Calculated properties

Calculations on AlPt5P [P4/mmm] with HSEsol yield a wavenumber of the lowest-lying optical phonon at the Brillouin zone centre (negative if imaginary) of 69.65 cm-1.
Calculations on Heusler Co2MnGa [Fm-3m] with PET-OMat-S (machine-learned potential) yield a wavenumber of the lowest-lying optical phonon at the Brillouin zone centre (negative if imaginary) of 225.3 cm-1.
Calculations on Mg2Al2S3Te2 [P-3m1] with MACE-MPA-0+D3(BJ) (machine-learned potential) yield a wavenumber of the lowest-lying optical phonon at the Brillouin zone centre (negative if imaginary) of 31.84 cm-1.
Calculations on pyrite-type GeN2 [Pa-3] with DFT-PBEsol yield a wavenumber of the lowest-lying optical phonon at the Brillouin zone centre (negative if imaginary) of 215.9 cm-1, an orientation-averaged phonon thermal conductivity at room temperature of 71.34 W m⁻¹ K⁻¹ and an average κL at room temperature (isotopically pure) of 79.21 W m⁻¹ K⁻¹.
Calculations on NiAu7 [Fm-3m] with SevenNet-l3i5 (machine-learned potential) yield a wavenumber of the lowest-lying optical phonon at the Brillouin zone centre (negative if imaginary) of 41.65 cm-1.
With PBEsol+U, we obtain for Cu3N [Pm-3m] (+1.5% biaxial strain in the (001) plane) a wavenumber of the lowest-lying optical phonon at the Brillouin zone centre (negative if imaginary) of 91.62 cm-1.
Calculations on AgC4N3 [Ima2] with r²SCAN+D3(BJ) yield a wavenumber of the lowest-lying optical phonon at the Brillouin zone centre (negative if imaginary) of 39.86 cm-1.
Calculations on Ir3Al5 [P2/m] with DFT-PBEsol yield a wavenumber of the lowest-lying optical phonon at the Brillouin zone centre (negative if imaginary) of 44.89 cm-1, an electron-phonon coupling strength λ of 0.282 and an electronic mean free path at room temperature of 8.734 nm.
Calculations on Sr3Bi2Se6 [R-3m] with rev-vdW-DF2 yield a wavenumber of the lowest-lying optical phonon at the Brillouin zone centre (negative if imaginary) of 25.95 cm-1.
Calculations on Mg2AgZn3 [R-3m] with hybrid DFT (HSE06) yield a wavenumber of the lowest-lying optical phonon at the Brillouin zone centre (negative if imaginary) of 61.18 cm-1.
With DFT (r2SCAN), we obtain for B20-type MnGe a wavenumber of the lowest-lying optical phonon at the Brillouin zone centre (negative if imaginary) of 112.8 cm-1.
Calculations on CaCuGa2Ge [I4mm] with DFT-PBEsol yield a wavenumber of the lowest-lying optical phonon at the Brillouin zone centre (negative if imaginary) of 89.11 cm-1, a basal-plane resistivity due to electron-phonon scattering at room temperature of 8.221 μΩ-cm, a 300 K lattice-scattering resistivity along c of 36.74 μΩ-cm, an electron-phonon coupling strength λ of 0.270 and an electronic mean free path at room temperature of 16.85 nm.
With SevenNet-l3i5 (machine-learned potential), we obtain for ZrNbF6 [Fm-3m] (on the lattice of TiNbF6) a wavenumber of the lowest-lying optical phonon at the Brillouin zone centre (negative if imaginary) of -132.4 cm-1.
Calculations on MgBeSn2P2As2 [P1] (under biaxial strain of +1% in the (001) plane) with DFT (r2SCAN) yield a wavenumber of the lowest-lying optical phonon at the Brillouin zone centre (negative if imaginary) of 83.71 cm-1.
With DFT (r2SCAN), we obtain for HgSc4As4Se [R3m] a wavenumber of the lowest-lying optical phonon at the Brillouin zone centre (negative if imaginary) of 12.81 cm-1.
With DFT (r2SCAN), we obtain for InAl2GaP2Sb2 [Pm] a wavenumber of the lowest-lying optical phonon at the Brillouin zone centre (negative if imaginary) of 52.83 cm-1.
Calculations on H4GeNCl3 [R3] with HSE06+D3 yield a wavenumber of the lowest-lying optical phonon at the Brillouin zone centre (negative if imaginary) of 46.60 cm-1.
Calculations on TiIrHgAl [F-43m] with DFT-PBEsol yield a wavenumber of the lowest-lying optical phonon at the Brillouin zone centre (negative if imaginary) of 59.96 cm-1.
With hybrid DFT (HSE06), we obtain for CuAgZnSiSTe3 [P1] (under biaxial strain of +1.6% in the (001) plane) a wavenumber of the lowest-lying optical phonon at the Brillouin zone centre (negative if imaginary) of 47.81 cm-1.
With DFT-PBEsol, we obtain for Ba2SrGa2 [P-3m1] a wavenumber of the lowest-lying optical phonon at the Brillouin zone centre (negative if imaginary) of 56.70 cm-1, a basal-plane resistivity due to electron-phonon scattering at room temperature of 110.2 μΩ-cm, a 300 K lattice-scattering resistivity along c of 92.23 μΩ-cm, an electron-phonon coupling strength λ of 0.520 and an electronic mean free path at room temperature of 3.085 nm.
With SevenNet-0+D3(BJ) (machine-learned potential), we obtain for SiO2 [C2] a wavenumber of the lowest-lying optical phonon at the Brillouin zone centre (negative if imaginary) of 35.93 cm-1.
Calculations on Mg4ZrAg [P4/mmm] with MACE-MPA-0 (machine-learned potential) yield a wavenumber of the lowest-lying optical phonon at the Brillouin zone centre (negative if imaginary) of 64.69 cm-1.
With DFT-PBEsol, we obtain for Au3Zn2Al [Cmmm] a wavenumber of the lowest-lying optical phonon at the Brillouin zone centre (negative if imaginary) of 37.96 cm-1.
With MACE-MPA-0 (machine-learned potential), we obtain for MgBiO3 [R-3] a wavenumber of the lowest-lying optical phonon at the Brillouin zone centre (negative if imaginary) of 89.77 cm-1.